Computed values

r²SCAN run on structurally reorganized variant of NH2- and NH-bearing amorphous Si3N4, one impact of a neutral 25 eV H atom, incident along the normal, aimed at a point 0.1 Å from the highest Si atom, on a line that passes 0.60 Å from H 0.7 Å above the top and 0.66 Å from N at the top, slab at 0 K, at the moment of the greatest force on the projectile (remark: not checked against measurements; one trajectory, not a mean; a learned potential made the glass) finished: potential energy referenced to the undisturbed surface and a distant projectile = 18.69 eV